Relaxed structures from a DFT study of Al on Si's site at the Si core of the 30° Shockley partial in SiC (F-43m)

They can include metastable forms and reference structures, such as a clean host or a free molecule. Learned potentials proposed many of the starting structures, and made any amorphous part.

The defect in the dipole's cell (AlC288Si287, net moment 1 μB), relaxed in r2SCAN:
576
Lattice="16.4965 -15.1155 0.7512 15.6266 15.1155 -0.6638 0 0 12.3218" pbc="T T T"
C 9.608 7.23 -0.276
Si 20.339 5.349 -0.164
C 20.322 7.226 -0.171
Si 11.404 7.858 -0.191
Si 22.091 7.861 -0.226
C 11.424 9.748 -0.172
C 16.854 2.196 -0.052
Si 13.272 2.825 -0.091
Si 18.616 2.831 -0.076
C 13.224 4.709 -0.142
C 18.573 4.714 -0.121
Si 15.003 5.338 -0.121
C 14.987 7.223 -0.133
Si 16.766 7.851 -0.128
C 16.772 9.736 -0.105
Si 13.216 10.373 -0.11
Si 18.547 10.362 -0.123
C 18.57 12.247 -0.072
Si 11.667 0.301 0.041
Si 16.938 0.311 0.035
C 13.268 12.263 -0.04
Si 15.062 12.895 -0.02
C 9.974 -0.362 0.115
Si 9.988 -2.251 0.229
Si 20.632 -2.196 0.179
C 22.507 -5.348 0.313
C 24.227 -2.787 0.297
Si 8.252 -4.814 0.366
Si 24.299 -4.674 0.372
C 8.273 -2.994 0.36
C 6.463 -5.392 0.454
Si 4.706 -2.234 0.547
Al 26.138 -2.189 0.639
C 4.735 -0.338 0.658
Si 3.048 0.318 0.743
C 31.682 -0.322 0.843
Si 29.926 0.313 0.894
C 3.237 2.21 0.913
C 26.33 -0.207 0.959
Si 5.058 2.821 0.973
Si 26.541 2.903 1.134
C 5.098 4.713 1.057
C 26.547 4.772 1.169
Si 6.905 5.321 1.188
Si 8.71 7.88 1.235
C 7.368 -0.502 1.26
C 8.785 2.145 1.317
C 24.756 2.355 1.273
C 10.525 4.701 1.327
Si 22.994 5.39 1.291
C 22.984 7.256 1.298
Si 10.565 2.811 1.384
Si 21.266 2.851 1.407
C 15.904 4.71 1.428
C 21.236 4.731 1.369
Si 12.314 5.335 1.38
Si 17.676 5.34 1.418
C 12.305 7.223 1.363
C 17.658 7.223 1.408
Si 14.091 7.852 1.404
Si 19.431 7.851 1.38
C 14.107 9.741 1.43
C 19.431 9.731 1.399
Si 15.891 10.369 1.446
C 23.136 -0.293 1.539
Si 24.766 0.541 1.452
C 14.181 2.194 1.474
C 19.516 2.205 1.47
Si 15.951 2.826 1.475
C 15.935 12.259 1.507
Si 17.72 12.894 1.495
C 12.525 -0.325 1.62
C 17.849 -0.318 1.588
Si 9.001 0.27 1.571
Si 14.28 0.31 1.584
Si 19.603 0.32 1.56
C 14.402 -12.901 1.691
Si 16.186 -12.273 1.67
C 16.231 -10.381 1.73
Si 18.018 -9.755 1.741
Si 16.22 -4.719 1.738
C 16.172 -2.833 1.689
Si 12.609 -2.209 1.706
Si 17.942 -2.204 1.686
Si 12.695 -9.732 1.778
C 12.691 -7.853 1.797
C 18.031 -7.864 1.764
Si 14.466 -7.229 1.765
Si 19.819 -7.239 1.799
C 14.445 -5.346 1.753
C 19.808 -5.346 1.781
Si 10.887 -4.733 1.816
Si 21.597 -4.714 1.825
C 10.855 -2.852 1.781
C 21.548 -2.817 1.77
Si 7.358 -2.303 1.841
Si 23.339 -2.181 1.774
C 23.415 -7.886 1.917
Si 9.136 -7.245 1.897
C 9.124 -5.378 1.909
C 25.22 -5.324 1.955
Si 5.575 -4.763 2.009
C 5.59 -2.892 2.037
Si 27.035 -4.712 2.113
Si 5.797 0.274 2.114
C 27.114 -2.852 2.247
Si 28.879 -2.228 2.272
C 2.189 -0.326 2.276
Si 0.441 0.314 2.325
C 29.022 -0.319 2.416
Si 27.298 0.354 2.486
C 5.989 2.154 2.504
C 27.388 2.247 2.653
Si 25.663 5.39 2.732
Si 7.816 2.745 2.779
Si 23.877 2.951 2.83
C 7.813 4.664 2.765
C 23.879 4.798 2.821
Si 9.607 5.322 2.839
C 9.608 7.228 2.805
C 13.22 4.705 2.938
Si 20.34 5.352 2.917
C 14.988 7.222 2.947
C 20.324 7.231 2.909
Si 11.406 7.852 2.892
Si 22.093 7.869 2.853
C 11.426 9.739 2.915
C 11.483 2.183 2.967
C 16.856 2.197 3.027
C 22.158 2.231 2.951
Si 13.266 2.819 2.992
Si 18.616 2.833 3.004
C 18.574 4.715 2.958
Si 15.002 5.336 2.96
Si 16.768 7.852 2.952
C 16.779 9.74 2.975
Si 13.218 10.371 2.974
Si 18.558 10.367 2.957
C 18.602 12.258 3.006
C 15.192 -0.321 3.129
C 20.495 -0.309 3.128
Si 11.584 0.303 3.134
Si 16.945 0.312 3.113
Si 22.224 0.347 3.058
C 13.277 12.264 3.051
Si 15.063 12.894 3.066
C 17.06 -12.904 3.2
Si 18.856 -12.275 3.211
C 13.51 -2.84 3.245
Si 15.271 -2.206 3.217
C 9.791 -0.343 3.216
Si 13.538 -12.257 3.253
C 13.57 -10.369 3.303
C 18.905 -10.384 3.283
Si 20.702 -9.763 3.337
Si 15.35 -9.746 3.28
C 15.355 -7.858 3.301
Si 11.803 -7.232 3.349
Si 17.136 -7.233 3.301
C 11.785 -5.356 3.341
C 17.119 -5.346 3.288
Si 13.552 -4.722 3.294
Si 18.901 -4.72 3.304
C 18.851 -2.831 3.252
Si 9.944 -2.218 3.314
Si 20.626 -2.198 3.268
C 10.031 -7.864 3.41
C 20.721 -7.866 3.354
Si 22.517 -7.239 3.428
C 22.52 -5.33 3.395
C 24.33 -2.755 3.405
C 6.456 -5.373 3.534
Si 8.217 -4.734 3.453
Si 24.32 -4.682 3.459
C 8.18 -2.817 3.452
Si 4.768 -2.243 3.623
Si 26.19 -2.207 3.712
C 4.947 -0.349 3.714
Si 3.146 0.303 3.805
C 31.654 -0.322 3.928
C 26.378 -0.306 4.009
Si 29.905 0.319 3.979
C 3.261 2.198 3.986
Si 5.073 2.81 4.046
Si 24.756 0.527 4.102
C 5.104 4.708 4.13
Si 26.547 2.912 4.219
C 24.778 2.337 4.346
C 26.547 4.775 4.253
Si 6.907 5.319 4.265
Si 8.71 7.873 4.317
C 8.751 2.126 4.416
C 10.518 4.692 4.41
C 21.232 4.732 4.45
Si 22.99 5.394 4.377
C 12.305 7.216 4.444
C 22.982 7.258 4.376
Si 10.552 2.796 4.471
Si 21.259 2.853 4.494
C 15.905 4.709 4.508
Si 12.312 5.327 4.462
Si 17.676 5.339 4.498
C 17.658 7.222 4.488
Si 14.093 7.848 4.484
Si 19.431 7.85 4.461
C 14.11 9.738 4.509
C 19.429 9.728 4.483
Si 15.895 10.368 4.525
C 23.19 -0.276 4.623
Si 14.284 0.308 4.645
Si 19.588 0.321 4.648
C 14.183 2.193 4.551
C 19.51 2.206 4.551
Si 15.952 2.825 4.554
C 15.943 12.258 4.584
Si 17.726 12.895 4.568
C 12.532 -0.328 4.667
C 17.838 -0.318 4.671
C 14.396 -12.899 4.774
Si 16.183 -12.27 4.752
C 16.229 -10.379 4.811
Si 18.017 -9.751 4.822
C 18.031 -7.86 4.845
Si 14.466 -7.229 4.847
C 14.445 -5.346 4.836
Si 16.219 -4.719 4.821
C 10.855 -2.857 4.835
C 16.169 -2.834 4.772
C 21.572 -2.81 4.845
Si 12.609 -2.212 4.773
Si 17.937 -2.204 4.769
Si 8.929 0.262 4.823
Si 12.695 -9.731 4.861
C 12.691 -7.852 4.88
Si 19.821 -7.236 4.88
C 19.814 -5.342 4.861
Si 10.888 -4.736 4.883
Si 21.604 -4.708 4.908
Si 23.366 -2.161 4.875
C 23.416 -7.886 4.996
Si 9.135 -7.247 4.958
C 9.125 -5.382 4.955
C 25.219 -5.33 5.041
Si 5.573 -4.768 5.101
C 5.578 -2.901 5.149
Si 7.337 -2.296 5.102
Si 27.027 -4.726 5.19
C 27.058 -2.825 5.282
Si 28.878 -2.215 5.345
C 2.202 -0.324 5.32
Si 0.449 0.315 5.38
Si 5.721 0.291 5.367
C 28.992 -0.314 5.506
Si 27.245 0.348 5.602
C 5.956 2.178 5.602
C 7.34 -0.489 5.681
C 27.374 2.236 5.732
C 7.808 4.672 5.847
Si 25.656 5.393 5.815
Si 7.797 2.76 5.87
Si 23.884 2.914 5.91
C 23.879 4.78 5.893
Si 9.605 5.322 5.921
C 9.609 7.228 5.886
Si 22.091 7.861 5.935
C 11.5 2.184 6.045
C 22.155 2.226 6.024
C 13.225 4.706 6.018
C 18.572 4.714 6.04
Si 15.004 5.336 6.04
Si 20.338 5.349 5.999
C 14.989 7.221 6.028
C 20.321 7.226 5.991
Si 16.767 7.85 6.033
Si 11.406 7.852 5.968
C 11.425 9.747 5.986
Si 13.221 10.369 6.05
Si 18.55 10.362 6.038
Si 22.243 0.345 6.13
C 16.853 2.196 6.109
Si 13.273 2.823 6.07
Si 18.614 2.831 6.087
C 16.775 9.735 6.056
C 18.574 12.246 6.089
C 13.271 12.262 6.119
Si 15.069 12.895 6.14
C 15.175 -0.32 6.212
C 20.498 -0.305 6.191
Si 11.668 0.3 6.202
Si 16.935 0.311 6.195
C 17.063 -12.904 6.274
Si 13.531 -12.263 6.335
Si 18.861 -12.276 6.286
C 13.499 -2.836 6.327
C 18.855 -2.831 6.328
Si 15.263 -2.205 6.298
Si 20.631 -2.193 6.343
C 9.975 -0.363 6.276
C 13.567 -10.374 6.385
C 18.907 -10.385 6.357
Si 20.704 -9.768 6.414
Si 15.348 -9.748 6.362
C 15.355 -7.861 6.382
C 20.721 -7.869 6.433
Si 11.797 -7.229 6.431
Si 17.136 -7.234 6.382
C 11.775 -5.35 6.422
C 17.121 -5.347 6.368
Si 13.546 -4.72 6.375
Si 18.902 -4.719 6.384
Si 9.988 -2.251 6.39
C 10.022 -7.851 6.491
Si 22.517 -7.243 6.509
C 22.519 -5.334 6.477
Si 8.252 -4.814 6.527
Si 24.317 -4.686 6.546
C 8.273 -2.994 6.521
C 24.319 -2.762 6.493
C 6.463 -5.391 6.614
Si 4.708 -2.234 6.708
Si 26.152 -2.179 6.809
C 4.736 -0.337 6.818
Si 3.048 0.318 6.903
C 31.678 -0.322 7
C 26.297 -0.282 7.106
Si 29.922 0.317 7.054
C 3.237 2.21 7.073
Si 5.058 2.82 7.134
C 5.098 4.713 7.218
Si 26.524 2.898 7.301
C 26.543 4.768 7.331
Si 6.904 5.319 7.349
C 7.369 -0.502 7.421
C 24.751 2.347 7.423
Si 8.71 7.872 7.4
C 8.785 2.145 7.478
Si 10.566 2.809 7.545
C 10.526 4.7 7.488
C 21.235 4.729 7.53
Si 12.315 5.331 7.54
Si 22.992 5.39 7.453
C 12.307 7.218 7.52
C 22.983 7.256 7.458
Si 19.432 7.851 7.542
C 14.181 2.193 7.635
C 19.514 2.204 7.632
Si 15.951 2.825 7.637
Si 21.267 2.848 7.572
C 15.904 4.709 7.589
Si 17.676 5.34 7.58
C 17.659 7.222 7.569
Si 14.093 7.85 7.564
C 14.11 9.739 7.588
C 19.432 9.731 7.56
Si 15.894 10.368 7.606
C 17.843 -0.319 7.748
C 23.088 -0.311 7.666
Si 9.001 0.27 7.732
Si 14.28 0.309 7.746
Si 19.596 0.319 7.721
C 15.94 12.259 7.665
Si 17.723 12.893 7.655
Si 16.186 -12.273 7.831
C 16.169 -2.835 7.848
Si 17.938 -2.205 7.845
C 12.525 -0.325 7.781
Si 24.727 0.527 7.756
C 14.4 -12.902 7.851
C 16.23 -10.382 7.891
Si 18.018 -9.755 7.902
Si 12.691 -9.735 7.941
C 18.03 -7.865 7.925
Si 14.464 -7.231 7.926
C 14.444 -5.347 7.913
C 19.809 -5.348 7.941
Si 16.218 -4.72 7.899
C 10.854 -2.852 7.942
C 21.554 -2.824 7.924
Si 12.608 -2.209 7.867
C 12.689 -7.855 7.958
Si 19.819 -7.24 7.96
Si 10.887 -4.733 7.977
Si 21.597 -4.715 7.989
Si 7.359 -2.303 8.002
Si 23.336 -2.168 7.953
C 23.415 -7.887 8.078
Si 9.135 -7.245 8.058
C 9.124 -5.378 8.07
C 25.22 -5.332 8.121
Si 5.576 -4.763 8.17
C 5.591 -2.892 8.198
Si 27.029 -4.729 8.267
C 27.064 -2.833 8.331
Si 5.797 0.274 8.275
Si 28.885 -2.221 8.42
C 2.189 -0.326 8.435
Si 0.44 0.314 8.485
C 29.027 -0.323 8.572
Si 27.297 0.323 8.666
C 5.989 2.153 8.665
C 27.378 2.226 8.806
Si 7.816 2.745 8.94
C 7.813 4.662 8.926
Si 25.661 5.389 8.894
Si 23.889 2.948 8.994
C 23.877 4.8 8.98
Si 9.607 5.32 9.001
C 9.608 7.225 8.966
Si 11.406 7.849 9.046
Si 22.094 7.869 9.015
C 11.483 2.183 9.128
C 22.163 2.224 9.11
C 13.22 4.705 9.1
C 18.575 4.715 9.12
Si 15.002 5.336 9.121
Si 20.341 5.351 9.078
C 14.988 7.223 9.108
C 20.324 7.23 9.071
Si 16.768 7.852 9.114
C 11.427 9.733 9.059
C 16.778 9.74 9.136
Si 13.217 10.369 9.129
Si 18.558 10.367 9.118
Si 22.222 0.33 9.217
C 16.857 2.197 9.189
Si 13.266 2.819 9.153
Si 18.618 2.832 9.166
C 13.275 12.262 9.196
C 18.602 12.259 9.167
Si 15.061 12.894 9.219
C 15.193 -0.321 9.292
C 20.486 -0.312 9.286
Si 11.585 0.303 9.295
Si 16.946 0.311 9.275
C 17.059 -12.905 9.36
Si 13.53 -12.265 9.413
Si 18.856 -12.276 9.372
C 18.904 -10.385 9.443
Si 15.347 -9.749 9.441
C 17.117 -5.348 9.448
C 13.51 -2.84 9.406
C 18.846 -2.834 9.407
Si 15.271 -2.206 9.378
Si 20.62 -2.201 9.424
C 9.791 -0.343 9.377
C 13.566 -10.375 9.464
Si 20.702 -9.764 9.499
C 15.353 -7.861 9.462
C 20.72 -7.867 9.515
Si 11.802 -7.233 9.51
Si 17.134 -7.236 9.462
C 11.785 -5.356 9.502
Si 13.552 -4.722 9.454
Si 18.898 -4.722 9.464
Si 9.944 -2.218 9.475
C 10.031 -7.863 9.571
Si 22.516 -7.24 9.591
C 22.519 -5.332 9.556
Si 8.217 -4.734 9.614
Si 24.319 -4.68 9.626
C 8.18 -2.817 9.613
C 24.326 -2.751 9.567
C 6.456 -5.374 9.695
Si 4.768 -2.243 9.784
Si 26.193 -2.204 9.89
C 4.947 -0.35 9.875
Si 3.145 0.302 9.966
C 31.656 -0.324 10.087
Si 29.908 0.314 10.147
Si 24.776 0.52 10.133
C 3.26 2.197 10.147
C 26.419 -0.319 10.208
Si 5.072 2.809 10.207
C 5.103 4.707 10.291
Si 26.542 2.907 10.382
C 26.55 4.775 10.411
Si 6.906 5.318 10.426
C 24.783 2.339 10.512
Si 22.992 5.393 10.537
C 22.983 7.258 10.538
Si 8.708 7.876 10.478
C 8.751 2.126 10.577
Si 10.552 2.797 10.632
C 10.518 4.692 10.571
C 21.235 4.73 10.611
Si 12.31 5.33 10.623
C 12.303 7.22 10.604
C 17.658 7.222 10.65
Si 19.43 7.85 10.622
Si 14.09 7.851 10.645
C 19.429 9.728 10.644
C 14.183 2.194 10.713
C 19.514 2.205 10.713
Si 15.952 2.825 10.716
Si 21.267 2.849 10.65
C 15.904 4.71 10.669
Si 17.677 5.34 10.66
C 14.107 9.74 10.669
Si 15.891 10.369 10.685
C 15.937 12.259 10.742
Si 17.722 12.895 10.728
C 12.533 -0.328 10.829
C 17.843 -0.319 10.836
C 23.197 -0.278 10.773
Si 14.284 0.309 10.807
Si 19.595 0.319 10.81
C 14.396 -12.902 10.932
Si 16.181 -12.272 10.912
C 16.17 -2.834 10.933
Si 12.609 -2.212 10.935
Si 17.939 -2.205 10.928
C 16.228 -10.381 10.972
Si 18.015 -9.753 10.983
Si 12.695 -9.731 11.022
C 12.691 -7.852 11.04
C 18.029 -7.862 11.005
Si 14.466 -7.229 11.008
Si 19.818 -7.238 11.041
C 14.445 -5.346 10.996
C 19.808 -5.345 11.02
Si 10.888 -4.736 11.044
Si 16.219 -4.72 10.981
C 10.856 -2.857 10.997
C 21.551 -2.813 10.991
Si 23.345 -2.166 11.038
Si 8.928 0.262 10.984
Si 9.136 -7.247 11.119
C 9.125 -5.382 11.116
Si 21.597 -4.71 11.068
C 23.415 -7.889 11.156
C 25.218 -5.333 11.199
Si 5.572 -4.768 11.262
Si 27.034 -4.725 11.34
C 5.577 -2.901 11.311
Si 7.336 -2.296 11.263
C 27.102 -2.872 11.367
Si 28.866 -2.227 11.498
C 2.201 -0.324 11.482
Si 0.448 0.313 11.543
Si 5.72 0.291 11.528
C 29.009 -0.32 11.674
C 7.34 -0.489 11.842
Si 27.265 0.343 11.764
C 5.956 2.178 11.763
C 27.387 2.243 11.885
Si 7.797 2.76 12.031
C 7.807 4.672 12.008
Si 25.659 5.393 11.972
Si 23.894 2.916 12.056
C 23.883 4.782 12.056
Si 9.605 5.325 12.082
C 11.5 2.185 12.206
C 22.164 2.231 12.187
Si 22.266 0.353 12.276
C 17.062 -12.905 12.435
Si 18.859 -12.277 12.447
C 15.177 -0.32 12.374
C 20.518 -0.305 12.361
Si 13.534 -12.261 12.494
C 13.57 -10.371 12.545
C 18.905 -10.387 12.518
Si 15.349 -9.747 12.522
C 15.356 -7.859 12.543
Si 17.136 -7.234 12.543
C 17.12 -5.346 12.529
Si 13.547 -4.719 12.535
Si 18.902 -4.72 12.544
C 13.5 -2.835 12.488
C 18.855 -2.83 12.49
Si 15.265 -2.205 12.459
Si 20.702 -9.77 12.575
C 20.717 -7.874 12.593
Si 11.799 -7.228 12.591
C 11.776 -5.349 12.583
C 10.023 -7.85 12.652
Si 22.511 -7.246 12.669
